DFT results

We ran r²SCAN on K2LiCdF6 [Fm-3m] and found that its minimum Li–F interatomic distance is 2.00 Å, its minimum Cd–F interatomic distance is 2.12 Å and its minimum K–F interatomic distance is 2.91 Å.
We ran r²SCAN on the La-Mg-Au-Zn compound La2MgAu4Zn3 [P-4m2] and found that its minimum Au–Zn interatomic distance is 2.57 Å, its minimum Mg–Au interatomic distance is 2.70 Å and its minimum La–Zn interatomic distance is 3.32 Å.